Computed values

Calculations on In6N5P (space group P3m1, no. 156) with DFT-PBE (remark: doubtful: it includes the strain energy of another functional's geometry) yield a formation energy per atom of 0.16 eV atom⁻¹.

With PBE+D3(BJ), we obtain for BiSbS2 (space group P3m1) (+2.4% biaxial strain in the (0001) plane) a V/N of 26.1 Å³ per atom.

With DFT (r2SCAN), we obtain for the Ru-Pt compound RuPt (space group P-6m2, no. 187) (external pressure of 4 GPa) a unit-cell parameter a of 2.747 Å, a unit cell dimension c of 4.374 Å, a theoretical density of 17.20 g/cm³, a mean NN distance of 2.702 Å, a minimum distance from Pt to its nearest neighbors of 2.702 Å and a maximum first-shell bond length around platinum of 2.747 Å.

Calculations on Ti2SiGe3 (space group C2, no. 5) with DFT (r2SCAN) yield an electronic density of states near the Fermi level (within about 0.4 eV) of 0.334 states/eV per atom.